Compound, Symmetry, Case, Theory, Result
delta-TaN, Fm-3m, (100) surface, r²SCAN, surface energy σ 1.18 J m-2
LiNiIn4, I4/mcm, -, r2SCAN+rVV10, mean atomic volume 19.6 Å^3/atom